PBE0-D3(BJ) gives the gas-phase reaction B(NH2)(NMe2)2 → B(NH2)(NMe2) + NMe2 a B-N distance to the leaving ligand in the reactant of 1.435 Å, a total Wiberg-Mayer bond order to the leaving ligand of 1.11, a relaxed force constant of the bond that breaks of 523 N/m, a Bader charge on the leaving ligand in the reactant of -0.75 e and an electronic dissociation energy to unrelaxed fragments of 473 kJ/mol. PBE0-D3(BJ) predicts that the gas-phase reaction BCl3(NCMe) → BCl3 + MeCN (NCMe: acetonitrile) has a B-N distance to the leaving ligand in the reactant of 1.577 Å, a total Wiberg-Mayer bond order to the leaving ligand of 0.71, a relaxed force constant of the bond that breaks of 182 N/m, a Bader charge on the leaving ligand in the reactant of 0.02 e and an electronic dissociation energy to unrelaxed fragments of 142 kJ/mol. PBE0-D3(BJ) predicts that the gas-phase reaction BMe3(NH3) → BMe3 + NH3 has a B-N distance to the leaving ligand in the reactant of 1.670 Å, a total Wiberg-Mayer bond order to the leaving ligand of 0.67, a relaxed force constant of the bond that breaks of 143 N/m, a Bader charge on the leaving ligand in the reactant of 0.08 e and an electronic dissociation energy to unrelaxed fragments of 143 kJ/mol. PBE0-D3(BJ) predicts that the gas-phase reaction BMe2(NiPr2) → BMe2 + NiPr2 has a B-N distance to the leaving ligand in the reactant of 1.407 Å, a total Wiberg-Mayer bond order to the leaving ligand of 1.36, a relaxed force constant of the bond that breaks of 603 N/m, a Bader charge on the leaving ligand in the reactant of -0.71 e and an electronic dissociation energy to unrelaxed fragments of 536 kJ/mol.